DFT results

interstitial H near the interface of monoclinic HfO2(001) on amorphous SiO2, 0.6 Å into the monoclinic HfO2 from interface 2, bonded to 1 O at charge +2, bonded to 1 Hf + 1 Si at charge -1 by HSE (remark: one site in one model; a metastable level; a lower state of another sort isn't counted; the H stays a proton, with its electrons on the stack's own atoms; its depth differs with its charge; this method missed its lab check; includes rebonding) → vertical level above valence band of monoclinic HfO2 (charge 0 to +1) 1.26 eV, relaxation energy after the vertical transition (charge 0 to +1) 3.87 eV, mass-weighted displacement ΔQ between the charge states (+1/0) 9.8 amu^½ Å